Simulation summary

crystal & system & theory & remark & total ionization cross section at an incident electron energy of 70 eV [Å²] & total ionization cross section at an incident electron energy of 100 eV [Å²] & total ionization cross section at an incident electron energy of 200 eV [Å²] & total ionization cross section at an incident electron energy of 500 eV [Å²] & total ionization cross section at an incident electron energy of 1000 eV [Å²] \\
\hline
gaseous GaCl(OH2) & name: aquachlorogallium & binary-encounter-Bethe (BEB) theory on Hartree-Fock orbitals with an ωB97M-V threshold & not checked against measurements & 8.77 & 8.52 & 6.86 & 4.21 & 2.63 \\
gaseous AgCl(PH3) & name: chloro(phosphine)silver & binary-encounter-Bethe (BEB) theory on Hartree-Fock orbitals with an ωB97M-V threshold & not checked against measurements; Hartree-Fock's electronic state may differ from DFT's & 12.9 & 12.5 & 9.97 & 5.92 & 3.61 \\
gaseous Zr(SMe)4 & name: tetrakis(methanethiolato)zirconium & binary-encounter-Bethe (BEB) theory on Hartree-Fock orbitals with an ωB97M-V threshold & not checked against measurements; Hartree-Fock's electronic state may differ from DFT's & 30.2 & 28.7 & 22.0 & 12.5 & 7.50 \\
gaseous HiPr-fmd & name: N,N'-diisopropylformamidine & binary-encounter-Bethe (BEB) theory on Hartree-Fock orbitals with an ωB97M-V threshold & not checked against measurements & 22.0 & 21.6 & 17.3 & 10.2 & 6.19 \\